Relaxed structures from a DFT study of Be on Al's site at the Al core of the 30° Shockley partial in AlSb (F-43m)

They can include metastable forms and reference structures, such as a clean host or a free molecule. Learned potentials proposed many of the starting structures, and made any amorphous part.

The defect in the dipole's cell (Al287BeSb288, charge -1), relaxed in r2SCAN:
576
Lattice="23.3494 -21.4254 1.0394 22.1577 21.4254 -0.9375 0 0 17.4789" pbc="T T T"
Sb 13.612 10.254 -0.399
Al 16.155 11.137 -0.262
Al 31.3 11.132 -0.333
Sb 18.731 6.686 -0.211
Sb 26.314 6.668 -0.178
Al 28.833 7.549 -0.24
Al 21.262 7.565 -0.175
Sb 21.23 10.24 -0.19
Sb 28.793 10.223 -0.243
Al 23.757 11.124 -0.185
Sb 16.183 13.817 -0.234
Al 18.721 14.707 -0.157
Al 26.274 14.688 -0.18
Sb 23.875 3.105 -0.091
Al 18.803 4.013 -0.138
Al 26.392 3.994 -0.118
Sb 23.755 13.799 -0.146
Sb 18.787 17.382 -0.066
Sb 26.298 17.364 -0.097
Al 24.003 0.433 0.041
Al 16.573 0.457 0.047
Al 21.325 18.288 -0.037
Sb 14.118 -0.489 0.136
Al 14.142 -3.173 0.299
Al 29.273 -3.114 0.253
Sb 31.913 -7.555 0.422
Sb 34.469 -3.9 0.415
Al 11.688 -6.875 0.498
Al 34.445 -6.603 0.523
Sb 11.713 -4.243 0.507
Sb 9.137 -7.636 0.641
Al 6.643 -3.151 0.771
Al 37.03 -3.046 0.907
Sb 6.696 -0.457 0.932
Al 4.246 0.486 1.044
Sb 44.894 -0.458 1.164
Al 42.391 0.454 1.226
Sb 4.605 3.144 1.319
Sb 37.201 -0.388 1.352
Al 7.172 4.013 1.394
Sb 7.236 6.693 1.494
Al 37.601 4.057 1.55
Sb 37.614 6.727 1.64
Al 9.787 7.552 1.701
Sb 12.44 3.075 1.826
Sb 35.08 3.265 1.791
Al 32.601 7.607 1.79
Sb 32.572 10.27 1.827
Al 12.343 11.179 1.761
Sb 14.911 6.685 1.868
Sb 30.103 6.676 1.936
Sb 17.43 10.249 1.937
Sb 10.437 -0.672 1.997
Al 14.968 4.007 1.953
Al 30.179 3.998 1.993
Sb 22.528 6.672 2.018
Al 17.449 7.572 1.961
Al 25.052 7.555 2.007
Sb 25.015 10.229 1.996
Al 19.964 11.134 1.993
Al 27.535 11.111 1.95
Sb 19.977 13.811 2.031
Sb 27.522 13.784 1.986
Al 22.506 14.701 2.049
Sb 32.746 -0.448 2.12
Sb 20.078 3.115 2.069
Sb 27.666 3.108 2.068
Al 22.603 3.999 2.082
Sb 22.558 17.377 2.141
Al 25.081 18.283 2.116
Sb 25.305 -0.458 2.221
Al 20.239 0.446 2.244
Al 27.818 0.436 2.182
Sb 17.731 -0.451 2.292
Al 12.821 0.447 2.253
Sb 20.376 -18.293 2.378
Al 22.898 -17.393 2.352
Sb 22.984 -14.717 2.438
Al 22.988 -6.69 2.448
Sb 22.929 -4.016 2.375
Al 17.877 -3.125 2.403
Al 25.451 -3.129 2.381
Al 17.963 -13.819 2.494
Al 25.51 -13.826 2.45
Sb 17.973 -11.143 2.529
Sb 25.542 -11.148 2.482
Al 20.487 -10.255 2.482
Al 28.074 -10.26 2.53
Sb 20.469 -7.579 2.465
Sb 28.071 -7.581 2.5
Al 15.42 -6.714 2.548
Sb 15.377 -4.036 2.498
Sb 30.567 -4.007 2.48
Al 33.094 -3.069 2.531
Al 30.604 -6.684 2.581
Al 10.401 -3.288 2.619
Al 35.064 0.73 2.609
Sb 33.165 -11.176 2.69
Al 12.945 -10.309 2.662
Sb 12.924 -7.641 2.706
Sb 35.716 -7.55 2.741
Al 7.876 -6.76 2.839
Sb 7.886 -4.094 2.905
Al 38.265 -6.691 2.98
Al 8.162 0.457 3.001
Sb 38.323 -4.013 3.068
Al 40.886 -3.136 3.17
Sb 3.077 -0.459 3.237
Al 0.581 0.46 3.299
Sb 41.15 -0.469 3.396
Al 38.652 0.409 3.497
Sb 8.499 3.084 3.562
Sb 38.794 3.108 3.729
Al 36.375 7.596 3.848
Al 11.076 3.913 3.943
Sb 11.074 6.618 3.916
Al 33.883 4.175 3.99
Sb 33.832 6.815 3.991
Al 13.609 7.558 4.029
Sb 13.611 10.253 3.972
Al 31.315 11.131 4.031
Al 28.841 7.562 4.125
Sb 28.801 10.236 4.124
Al 16.151 11.143 4.11
Sb 16.172 13.827 4.141
Sb 16.257 3.114 4.179
Sb 31.434 3.109 4.174
Al 18.794 4.002 4.236
Al 26.397 3.996 4.247
Sb 18.725 6.677 4.161
Sb 26.324 6.671 4.188
Al 21.258 7.562 4.196
Sb 21.231 10.238 4.179
Al 23.759 11.126 4.185
Sb 23.766 13.804 4.222
Al 18.713 14.705 4.22
Al 26.289 14.696 4.189
Al 31.528 0.414 4.33
Sb 23.881 3.109 4.275
Sb 18.77 17.38 4.32
Sb 26.341 17.377 4.27
Al 21.305 18.284 4.34
Sb 21.538 -0.454 4.417
Sb 29.025 -0.458 4.413
Al 16.408 0.449 4.445
Al 24.043 0.438 4.397
Sb 24.153 -18.287 4.532
Al 19.139 -17.405 4.592
Al 26.691 -17.386 4.55
Sb 26.776 -14.709 4.64
Al 21.723 -13.828 4.632
Sb 24.257 -7.581 4.643
Sb 19.15 -4.021 4.585
Sb 26.731 -4.022 4.589
Al 21.66 -3.126 4.552
Al 29.258 -3.12 4.631
Sb 13.879 -0.471 4.563
Sb 19.208 -14.723 4.669
Al 29.315 -13.823 4.709
Sb 21.746 -11.148 4.665
Sb 29.357 -11.14 4.728
Al 16.72 -10.263 4.726
Al 24.269 -10.258 4.663
Sb 16.697 -7.591 4.718
Al 19.207 -6.695 4.652
Al 26.785 -6.696 4.671
Al 14.099 -3.143 4.673
Sb 14.215 -11.17 4.824
Al 31.897 -10.248 4.849
Sb 31.916 -7.554 4.791
Sb 34.485 -3.901 4.781
Al 11.63 -6.706 4.873
Al 34.452 -6.605 4.891
Sb 11.592 -4.006 4.89
Sb 9.132 -7.623 5.009
Al 6.709 -3.157 5.136
Sb 6.973 -0.473 5.242
Al 35.12 0.724 5.225
Al 37.069 -3.088 5.26
Al 4.442 0.455 5.375
Sb 44.817 -0.459 5.561
Al 42.316 0.452 5.64
Sb 37.435 -0.465 5.715
Sb 4.631 3.129 5.679
Al 7.189 4.004 5.743
Sb 7.246 6.686 5.852
Al 37.614 4.075 5.954
Sb 37.628 6.738 6.022
Sb 35.119 3.238 6.128
Al 9.792 7.552 6.064
Al 12.343 11.181 6.131
Sb 12.399 3.048 6.219
Sb 14.899 6.666 6.243
Al 32.588 7.623 6.204
Sb 32.568 10.283 6.212
Al 14.945 3.982 6.331
Al 30.158 4.005 6.342
Sb 30.093 6.682 6.307
Al 17.439 7.561 6.33
Sb 17.427 10.241 6.303
Al 27.535 11.106 6.322
Sb 20.086 3.116 6.436
Sb 27.651 3.108 6.441
Sb 22.532 6.672 6.385
Al 25.056 7.553 6.373
Sb 25.015 10.227 6.365
Al 19.962 11.128 6.362
Sb 19.98 13.805 6.398
Sb 27.517 13.778 6.362
Al 22.509 14.699 6.415
Sb 32.967 -0.387 6.475
Al 22.61 3.999 6.451
Sb 22.566 17.376 6.501
Al 25.089 18.287 6.471
Sb 17.762 -0.456 6.594
Sb 25.274 -0.462 6.612
Al 20.262 0.446 6.577
Al 27.776 0.435 6.585
Al 22.899 -17.392 6.732
Sb 20.377 -18.295 6.77
Sb 22.981 -14.714 6.812
Al 25.506 -13.817 6.823
Sb 20.467 -7.577 6.842
Al 22.986 -6.692 6.823
Sb 15.38 -4.041 6.84
Sb 22.925 -4.017 6.752
Sb 30.592 -3.985 6.845
Al 17.88 -3.129 6.758
Al 25.446 -3.131 6.755
Al 12.665 0.428 6.805
Al 17.977 -13.811 6.872
Sb 17.976 -11.137 6.907
Sb 25.544 -11.139 6.852
Al 20.491 -10.252 6.857
Al 28.078 -10.251 6.902
Sb 28.081 -7.571 6.87
Al 15.427 -6.717 6.904
Al 30.617 -6.668 6.949
Al 33.126 -3.035 6.892
Al 12.94 -10.302 7.008
Sb 12.926 -7.638 7.004
Sb 33.166 -11.177 7.057
Sb 35.712 -7.548 7.115
Al 7.871 -6.771 7.219
Al 10.376 -3.285 7.194
Sb 7.864 -4.109 7.311
Al 38.258 -6.685 7.364
Sb 38.303 -4.005 7.472
Sb 3.121 -0.452 7.53
Al 40.864 -3.125 7.555
Al 0.62 0.461 7.618
Al 8.002 0.484 7.557
Sb 10.37 -0.666 7.809
Sb 41.054 -0.451 7.823
Al 38.546 0.483 7.971
Sb 8.46 3.114 7.953
Sb 38.779 3.154 8.152
Al 36.371 7.603 8.234
Al 11.053 3.929 8.325
Sb 11.064 6.628 8.289
Sb 13.611 10.254 8.34
Al 33.88 4.055 8.35
Sb 33.856 6.728 8.352
Al 13.604 7.56 8.399
Al 31.299 11.133 8.409
Sb 16.278 3.114 8.545
Sb 31.4 3.136 8.536
Sb 18.732 6.686 8.528
Al 28.833 7.549 8.503
Sb 21.231 10.239 8.55
Sb 28.793 10.223 8.498
Al 16.155 11.137 8.477
Sb 16.182 13.817 8.506
Al 31.617 0.473 8.622
Al 18.803 4.013 8.601
Al 26.396 3.994 8.625
Sb 26.315 6.667 8.562
Al 21.263 7.565 8.564
Al 23.757 11.123 8.554
Sb 23.755 13.799 8.594
Al 18.721 14.707 8.585
Al 26.274 14.687 8.559
Sb 26.298 17.364 8.643
Sb 29.105 -0.448 8.748
Sb 23.878 3.106 8.65
Sb 18.786 17.383 8.681
Al 21.324 18.288 8.704
Sb 21.491 -0.453 8.799
Al 24.005 0.434 8.781
Al 16.573 0.457 8.787
Sb 24.164 -18.288 8.902
Al 26.701 -17.389 8.909
Al 21.647 -3.125 8.923
Sb 14.118 -0.49 8.875
Al 19.138 -17.399 8.98
Sb 19.207 -14.718 9.05
Sb 26.78 -14.712 9.001
Al 21.723 -13.826 9.008
Sb 21.751 -11.147 9.037
Al 24.273 -10.255 9.035
Sb 24.264 -7.578 9.012
Al 19.194 -6.692 9.025
Al 26.792 -6.689 9.039
Sb 19.133 -4.016 8.957
Sb 26.743 -4.014 8.956
Al 14.142 -3.173 9.039
Al 29.273 -3.114 8.994
Al 29.321 -13.834 9.072
Sb 29.358 -11.148 9.096
Al 16.708 -10.262 9.102
Sb 16.68 -7.587 9.092
Sb 14.193 -11.148 9.197
Al 31.897 -10.251 9.217
Sb 31.912 -7.556 9.162
Al 11.689 -6.878 9.241
Sb 11.713 -4.245 9.248
Sb 34.469 -3.9 9.158
Al 34.445 -6.603 9.264
Sb 9.137 -7.635 9.38
Al 6.643 -3.152 9.511
Al 37.03 -3.041 9.657
Sb 6.696 -0.458 9.671
Al 4.246 0.486 9.784
Sb 44.892 -0.457 9.907
Al 42.389 0.455 9.979
Sb 37.201 -0.386 10.122
Sb 4.605 3.143 10.059
Al 7.172 4.013 10.133
Sb 7.235 6.693 10.234
Al 37.604 4.061 10.415
Sb 37.615 6.731 10.404
Al 9.787 7.552 10.441
Al 32.598 7.611 10.55
Al 12.343 11.179 10.501
Sb 12.44 3.074 10.565
Sb 35.08 3.27 10.551
Sb 14.911 6.685 10.607
Sb 32.571 10.274 10.57
Sb 10.437 -0.673 10.735
Al 14.968 4.007 10.692
Sb 30.102 6.676 10.679
Al 17.449 7.572 10.7
Al 25.052 7.555 10.747
Sb 17.43 10.249 10.676
Sb 25.015 10.229 10.735
Al 19.964 11.134 10.733
Al 27.535 11.111 10.691
Sb 27.522 13.784 10.726
Sb 20.079 3.115 10.808
Sb 27.667 3.108 10.814
Al 22.603 3.999 10.822
Al 30.181 3.998 10.755
Sb 22.529 6.672 10.757
Sb 19.977 13.811 10.772
Al 22.506 14.701 10.789
Sb 32.751 -0.446 10.867
Al 27.822 0.436 10.925
Sb 22.557 17.377 10.882
Al 25.081 18.283 10.856
Sb 17.732 -0.451 11.032
Sb 25.308 -0.457 10.961
Al 12.82 0.447 10.992
Al 20.239 0.446 10.984
Al 22.897 -17.394 11.103
Sb 22.93 -4.015 11.115
Al 17.877 -3.125 11.144
Al 25.452 -3.128 11.121
Sb 20.376 -18.293 11.152
Sb 22.983 -14.717 11.183
Al 25.51 -13.826 11.192
Sb 25.542 -11.148 11.222
Al 20.487 -10.254 11.225
Sb 20.469 -7.579 11.206
Sb 28.071 -7.581 11.24
Al 22.988 -6.69 11.189
Sb 15.377 -4.035 11.239
Sb 30.567 -4.007 11.22
Al 17.964 -13.818 11.255
Sb 17.974 -11.142 11.275
Al 28.074 -10.26 11.27
Al 15.42 -6.713 11.29
Al 30.604 -6.683 11.321
Al 33.094 -3.068 11.274
Sb 33.165 -11.176 11.429
Al 12.945 -10.308 11.423
Al 10.401 -3.288 11.358
Al 35.061 0.738 11.378
Sb 12.924 -7.639 11.451
Sb 35.716 -7.55 11.481
Al 7.876 -6.76 11.58
Sb 7.886 -4.095 11.644
Al 38.265 -6.691 11.72
Al 8.162 0.457 11.74
Sb 38.323 -4.016 11.812
Al 40.879 -3.121 11.912
Sb 3.077 -0.46 11.977
Al 0.582 0.46 12.041
Sb 41.13 -0.453 12.141
Al 38.645 0.483 12.263
Sb 8.499 3.084 12.301
Sb 38.717 3.165 12.638
Al 36.397 7.57 12.648
Al 11.076 3.913 12.682
Sb 11.074 6.618 12.656
Sb 33.84 6.81 12.734
Sb 13.611 10.253 12.711
Al 33.919 4.166 12.785
Al 13.609 7.558 12.768
Al 16.152 11.143 12.849
Al 31.315 11.131 12.777
Sb 16.256 3.114 12.918
Sb 31.456 3.112 12.926
Sb 18.725 6.677 12.9
Sb 26.323 6.671 12.929
Al 21.257 7.562 12.935
Al 28.841 7.562 12.869
Sb 21.231 10.238 12.919
Sb 28.8 10.236 12.865
Al 23.758 11.126 12.924
Sb 16.172 13.825 12.88
Al 26.289 14.696 12.928
Sb 23.88 3.108 13.015
Al 18.793 4.002 12.975
Al 26.394 3.996 12.989
Sb 23.766 13.804 12.961
Al 18.712 14.711 12.959
Sb 26.341 17.377 13.009
Al 24.043 0.438 13.136
Al 31.535 0.419 13.079
Sb 18.766 17.387 13.059
Al 21.303 18.288 13.079
Sb 21.538 -0.454 13.157
Sb 29.031 -0.457 13.155
Al 16.408 0.449 13.184
Sb 24.157 -18.287 13.278
Al 19.072 -17.416 13.35
Al 26.692 -17.386 13.291
Sb 19.15 -4.022 13.325
Sb 26.732 -4.022 13.329
Al 21.66 -3.127 13.291
Sb 13.879 -0.471 13.302
Sb 19.2 -14.73 13.424
Sb 26.776 -14.709 13.38
Al 21.711 -13.832 13.376
Al 29.315 -13.823 13.448
Sb 21.744 -11.152 13.406
Al 24.266 -10.259 13.404
Sb 24.256 -7.582 13.383
Al 19.206 -6.696 13.393
Al 26.785 -6.696 13.411
Al 14.099 -3.142 13.413
Al 29.259 -3.118 13.371
Sb 29.357 -11.14 13.468
Al 16.716 -10.265 13.474
Sb 16.697 -7.592 13.459
Sb 31.916 -7.554 13.53
Sb 34.485 -3.902 13.521
Sb 14.219 -11.189 13.573
Al 31.897 -10.248 13.588
Al 11.629 -6.704 13.616
Al 34.45 -6.604 13.63
Sb 11.592 -4.003 13.631
Sb 9.131 -7.623 13.75
Al 6.709 -3.157 13.876
Al 37.067 -3.081 13.998
Sb 6.974 -0.473 13.981
Al 35.14 0.786 13.996
Al 4.443 0.455 14.115
Sb 44.813 -0.457 14.3
Al 42.313 0.464 14.379
Sb 4.635 3.128 14.418
Sb 37.43 -0.469 14.452
Al 7.191 4.004 14.483
Sb 7.246 6.687 14.591
Be 37.603 4.089 14.708
Sb 37.626 6.562 14.76
Al 9.793 7.552 14.803
Sb 35.289 3.301 14.862
Al 32.595 7.615 14.946
Al 12.343 11.181 14.87
Sb 12.399 3.048 14.958
Sb 14.899 6.666 14.982
Sb 30.095 6.68 15.047
Sb 17.427 10.241 15.042
Sb 32.57 10.278 14.953
Al 14.946 3.982 15.071
Al 30.161 4.002 15.083
Sb 22.531 6.672 15.125
Al 17.439 7.561 15.069
Al 25.054 7.553 15.113
Sb 25.014 10.227 15.104
Al 19.962 11.128 15.1
Al 27.534 11.106 15.062
Sb 19.98 13.806 15.135
Sb 27.517 13.778 15.102
Sb 32.985 -0.371 15.218
Sb 20.084 3.115 15.175
Sb 27.652 3.107 15.18
Al 22.607 3.999 15.19
Al 22.509 14.7 15.153
Sb 22.566 17.377 15.239
Al 25.089 18.288 15.21
Sb 17.761 -0.456 15.333
Al 20.262 0.446 15.316
Al 27.775 0.435 15.323
Sb 25.273 -0.463 15.351
Sb 20.369 -18.286 15.508
Al 22.889 -17.391 15.471
Sb 22.924 -4.021 15.491
Al 17.879 -3.129 15.497
Al 25.444 -3.133 15.494
Al 12.665 0.428 15.545
Sb 22.98 -14.714 15.552
Al 17.913 -13.839 15.613
Al 25.504 -13.817 15.563
Sb 17.967 -11.158 15.647
Sb 25.544 -11.139 15.591
Al 20.479 -10.264 15.596
Al 28.077 -10.249 15.641
Sb 20.463 -7.586 15.581
Sb 28.083 -7.569 15.609
Al 15.426 -6.716 15.644
Al 22.982 -6.696 15.562
Sb 15.379 -4.041 15.579
Sb 30.597 -3.98 15.584
Al 33.13 -3.021 15.628
Al 12.943 -10.304 15.749
Sb 12.926 -7.639 15.743
Al 30.619 -6.663 15.688
Sb 33.167 -11.177 15.797
Sb 35.712 -7.548 15.853
Al 10.375 -3.283 15.933
Al 7.87 -6.771 15.959
Al 38.259 -6.686 16.102
Sb 7.864 -4.109 16.051
Sb 38.304 -4.008 16.206
Al 40.86 -3.113 16.292
Sb 3.122 -0.452 16.268
Al 8.002 0.485 16.297
Al 0.621 0.461 16.354
Sb 10.37 -0.664 16.55
Sb 41.039 -0.438 16.558
Al 38.54 0.541 16.685
Sb 8.461 3.115 16.693
Sb 38.699 3.214 16.728
Al 36.393 7.572 16.911
Al 33.918 4.031 17.025
Sb 11.064 6.628 17.029
Al 11.054 3.929 17.064
Sb 33.869 6.711 17.087
Al 13.604 7.56 17.139
Sb 16.277 3.115 17.284
Sb 31.421 3.137 17.266
Al 31.613 0.476 17.352
Sb 21.49 -0.454 17.538
Sb 29.102 -0.448 17.487
Sb 24.167 -18.288 17.635
Al 26.703 -17.388 17.647
Al 19.078 -17.408 17.703
Sb 26.781 -14.711 17.739
Al 21.712 -13.829 17.744
Sb 19.132 -4.018 17.696
Sb 26.743 -4.014 17.695
Al 21.645 -3.126 17.662
Sb 19.2 -14.724 17.774
Al 29.321 -13.833 17.811
Sb 21.749 -11.15 17.774
Sb 29.358 -11.147 17.835
Al 16.703 -10.266 17.834
Al 24.27 -10.257 17.774
Sb 16.679 -7.589 17.831
Sb 24.263 -7.579 17.751
Al 19.192 -6.694 17.763
Al 26.791 -6.69 17.778
Sb 14.196 -11.17 17.927
Al 31.897 -10.251 17.956
